DFT results

compound, symmetry, system, method, remark, result
PtFe2Mn, "P-6m2, hexagonal", -, DFT (r2SCAN), -, average DOS within approximately ±0.2 eV of the Fermi level 0.927 states/eV per atom; Fermi-surface average of v_F 3.146 10⁵ m/s; spin polarisation in the vicinity of the Fermi level -64.96 %; largest local magnetic moment (spin contribution) 3.677 μ_B
rock-salt InSb, Fm-3m, +1.5% biaxial strain in the (001) plane, rSCAN, -, average DOS within approximately ±0.2 eV of the Fermi level 0.619 states/eV per atom; Fermi-surface average of v_F 9.665 10⁵ m/s; mean biaxial stress (tension positive) 1.625 GPa
NbVSiN, "R3m, rhombohedral", pressure: 3 GPa, DFT-PBEsol, -, average DOS within approximately ±0.2 eV of the Fermi level 0.903 states/eV per atom; Fermi-surface average of v_F 3.110 10⁵ m/s
PdNi, "R-3m, rhombohedral", with the lattice vectors of NiFe, DFT (r2SCAN), -, average DOS within approximately ±0.2 eV of the Fermi level 0.710 states/eV per atom; Fermi-surface average of v_F 4.657 10⁵ m/s; spin polarisation in the vicinity of the Fermi level -56.47 %; largest local magnetic moment (spin contribution) 0.840 μ_B
ReMoSe4, -, freestanding sheet, DFT (r2SCAN), -, average DOS within approximately ±0.2 eV of the Fermi level 0.393 states/eV per atom
WTaSi4, "C2/m, monoclinic", "biaxially strained by +2.4% in the (010) plane, cell otherwise fixed", DFT-PBE, -, average DOS within approximately ±0.2 eV of the Fermi level 0.268 states/eV per atom; strain-induced change in total energy 22.57 meV per atom; mean biaxial stress (tension positive) 10.24 GPa
Pt3Zn3Sn2, P-6m2, -1.5% biaxial strain in the (0001) plane, DFT-PBEsol, doubtful, average DOS within approximately ±0.2 eV of the Fermi level 0.341 states/eV per atom
SnAu4Sb, "R3, rhombohedral", pressure: 2 GPa, DFT (r2SCAN), -, average DOS within approximately ±0.2 eV of the Fermi level 0.363 states/eV per atom
Sn2NaAs2, "R-3m, rhombohedral", -, BLYP, -, average DOS within approximately ±0.2 eV of the Fermi level 0.367 states/eV per atom
Ni2Pt3Fe5, "P4/mmm, tetragonal", (100) in-plane biaxial strain of -4.5%, revPBE, -, average DOS within approximately ±0.2 eV of the Fermi level 0.798 states/eV per atom; spin polarisation in the vicinity of the Fermi level -56.24 %; largest local magnetic moment (spin contribution) 2.828 μ_B
4H-Cu, -, -, DFT-PBEsol, -, average DOS within approximately ±0.2 eV of the Fermi level 0.311 states/eV per atom
TaMoAs3, "C2/m, monoclinic", uniaxial strain ε = -1% along [100], PW91, -, average DOS within approximately ±0.2 eV of the Fermi level 0.413 states/eV per atom
PdCo2Fe, "P4mm, tetragonal", -, DFT-PBE, -, average DOS within approximately ±0.2 eV of the Fermi level 0.865 states/eV per atom; Fermi-surface average of v_F 3.342 10⁵ m/s; spin polarisation in the vicinity of the Fermi level -62.38 %; largest local magnetic moment (spin contribution) 2.805 μ_B; isotropically averaged Drude plasma energy 6.040 eV; intraband plasma frequency ω_p (E ∥ ab) 6.391 eV
VTiGe4, "F222, orthorhombic", -, DFT-PBEsol, -, average DOS within approximately ±0.2 eV of the Fermi level 0.421 states/eV per atom
shandite-type Ni3Sn2S2, R-3m, at 10 GPa, DFT-PBE, -, average DOS within approximately ±0.2 eV of the Fermi level 0.458 states/eV per atom
Fe3AlGe, Pm-3m, -, DFT-PBEsol, doubtful, average DOS within approximately ±0.2 eV of the Fermi level 1.127 states/eV per atom
CoRu3, "Pmm2, orthorhombic", -, DFT-PBEsol, -, average DOS within approximately ±0.2 eV of the Fermi level 1.026 states/eV per atom; Fermi-surface average of v_F 3.810 10⁵ m/s; spin polarisation in the vicinity of the Fermi level 2.87 %; largest local magnetic moment (spin contribution) 0.382 μ_B
Re2TiTa, "P2/m, monoclinic", "biaxially strained by -1.5% in the (001) plane, cell otherwise fixed", DFT-PBEsol, -, average DOS within approximately ±0.2 eV of the Fermi level 0.494 states/eV per atom; strain-induced change in total energy 14.39 meV per atom; mean biaxial stress (tension positive) -10.29 GPa
NiCoGe4, "R-3m, rhombohedral", with the lattice vectors of RuNiGe4, DFT (r2SCAN), -, average DOS within approximately ±0.2 eV of the Fermi level 0.353 states/eV per atom
Heusler MnCo2Sb, -, -, DFT-PBEsol, doubtful, average DOS within approximately ±0.2 eV of the Fermi level 0.409 states/eV per atom; spin polarisation in the vicinity of the Fermi level 15.28 %
PtCo4Fe3, "Cmmm, orthorhombic", uniaxial strain ε = -2.4% along [001], AM05, -, average DOS within approximately ±0.2 eV of the Fermi level 0.703 states/eV per atom; spin polarisation in the vicinity of the Fermi level -43.69 %; largest local magnetic moment (spin contribution) 2.718 μ_B
ReWO6, "P4/mmm, tetragonal", -, DFT (r2SCAN), -, average DOS within approximately ±0.2 eV of the Fermi level 0.166 states/eV per atom
Fe3Mn, "R-3m, rhombohedral", -, DFT (r2SCAN), -, average DOS within approximately ±0.2 eV of the Fermi level 0.749 states/eV per atom; Fermi-surface average of v_F 3.290 10⁵ m/s; spin polarisation in the vicinity of the Fermi level 40.56 %; largest local magnetic moment (spin contribution) 2.364 μ_B
Zr2CO, "P63/mmc, hexagonal", -, LDA (VWN), -, average DOS within approximately ±0.2 eV of the Fermi level 0.258 states/eV per atom